Formula; System; Functional; Remark; Core-level Zr 3d5/2 binding-energy shift (relative to the substrate's own line) [eV]
hydroxyl-covered monoclinic ZrO2(-111) with a bridging OH density of 4.5 × 10¹⁴ cm⁻²; "surface Zr atom (bonded to 6 O, and to C of the adsorbate; 1.8 Å below the adsorbate-free surface's top heavy atom) beside reacted CF2 (split into CHFO (with OH from the slab, on Zr) and F (on Zr)), coverage 0.75 per nm²"; PBEsol ΔSCF on r2SCAN+rVV10 geometries; "its lab check passed, but had no case like this; other products may be lower; less sure for a transition metal in a compound"; -0.02